First-principles data

C18H30N4S2 (No. 2); r²SCAN+rVV10; n(C 2p) per atom summed over filled states 2.9; C 2p-band center vs. VBM (occupied states) -5.26 eV; n(H 1s) per atom summed over filled states 0.6; H 1s-band center vs. VBM (occupied states) -5.35 eV; n(N 2p) per atom summed over filled states 3.3; N 2p-band center vs. VBM (occupied states) -4.69 eV
Ba6PtRu2O12Cl2 (No. 164); DFT (r2SCAN); magnitude of ms(Ru) with SOC 1.41 Bohr magnetons
CaZrSi6O15·2H2O (No. 12); r²SCAN with spin–orbit coupling; spin splitting ΔEVB 0.00 meV; spin-splitting parameter α of the valence band 0.00 eV Å; conduction-electron spin splitting 0.00 meV; conduction band spin splitting parameter αc 0.00 eV Å
Ca2LaZn2Si2 (No. 166); r²SCAN+rVV10; heat of formation -0.54 eV per atom
In5Sn2Bi4 (No. 10); r²SCAN+rVV10; 450 nm reflectance 72 %; 550 nm reflectance 74 %; 633 nm reflectance 75 %; 650 nm reflectance 75 %
Nb4AuGaC2 (No. 187); DFT (r2SCAN); 450 nm reflectance 53 %; 550 nm reflectance 47 %; 633 nm reflectance 55 %; 650 nm reflectance 55 %
ZrTiCu2 (No. 123); DFT (r2SCAN); Ti–Cu nearest-neighbor distance 2.61 Å; Zr–Cu nearest-neighbor distance 2.88 Å
CrTiN2 (R-3m); DFT (r2SCAN); ρ × λ (worst axis) 18.6 ×10⁻¹⁶ Ω m²; degree of spin polarization of the current -82 %
SrLa2Ni (No. 160); DFT (r2SCAN); n(La 5d) per atom summed over filled states 2.3; mean energy of the filled lanthanum 5d states measured from the Fermi level -1.65 eV; n(La 4f) per atom summed over filled states 0.1; mean energy of the filled lanthanum 4f states measured from the Fermi level -1.68 eV; n(Ni 3d) per atom summed over filled states 8.8; mean energy of the filled nickel 3d states measured from the Fermi level -2.50 eV
RbTl5Br6 (No. 12); r²SCAN+rVV10; bulk modulus K 21 GPa
Y3AgAl8 (No. 160); DFT (r2SCAN); width of the hyperbolic region 0.00 eV; average imaginary part of the interband relative permittivity (800–2500 nm) 48
Pb4TeSe3 (No. 65); r²SCAN+rVV10; electron effective mass m* 0.17 m₀
ScGaSn (No. 63); DFT (r2SCAN); unscreened intraband plasma energy 5.18 eV; minimum principal-axis bare plasma energy ħω_p,min 4.50 eV; energy of the lowest-lying plasmon 14.35 eV; −Re(ε)/Im(ε) at a wavelength of 633 nm 0.31; solar absorptance at zero transmittance 35 %; daylight transmission at 10 nm thickness 22 %
La2Ag4Zn3Ga (P-4m2); DFT (r2SCAN); heat of formation -0.29 eV per atom
AlPNCl5 (P-1); r²SCAN+rVV10; electric field gradient (EFG) Vzz at nitrogen nuclei 4.17 ×10²¹ V/m²; N quadrupolar asymmetry parameter ηQ 0.61; absolute value of eQV_zz/h at the nitrogen nucleus 2.06 MHz; highest pure quadrupole resonance frequency of nitrogen 1.86 MHz
Ag2NiRhF8 (No. 10); r²SCAN+U; electric field gradient (EFG) Vzz at rhodium nuclei 8.05 ×10²¹ V/m²; Rh quadrupolar asymmetry parameter ηQ 0.60
La2RuSn4 (No. 38); DFT (r2SCAN); imaginary part of the interband dielectric function at 3 eV 13; imaginary part of the interband dielectric function at 5 eV 8.2
BaMn2C2 (No. 139); DFT (r2SCAN); heat of formation -0.06 eV per atom
CsNa2PuF6 (R3); DFT (r2SCAN); Js 0.34 T
Ag5Ga2 (No. 15); DFT (r2SCAN); N_4d(EF) of Ag in states/(eV·Ag atom) 0.051; N_4s(EF) of Ga in states/(eV·Ga atom) 0.092; N_4p(EF) of Ga in states/(eV·Ga atom) 0.43
Ni2CoSb (P4/mmm); DFT (r2SCAN); n(Ni 3d) per atom summed over filled states 8.9; mean energy of the filled nickel 3d states measured from the Fermi level -2.14 eV; n(Co 3d) per atom summed over filled states 7.9; mean energy of the filled cobalt 3d states measured from the Fermi level -2.01 eV; n(Sb 5s) per atom summed over filled states 1.6; mean energy of the filled antimony 5s states measured from the Fermi level -10.91 eV
Ti2Ta4Nb5 (No. 2); DFT (r2SCAN); L* value 75; a* (CIELAB colour) 5; color parameter b* -1; C* 5
SrSnS3 (No. 62); DFT (r2SCAN); mh* (∥ b) 0.68 m₀; effective hole mass parallel to a 0.70 m₀; hole effective mass along the c axis 34 m₀
In3UBr7 (No. 1); r²SCAN+U; Js 0.059 T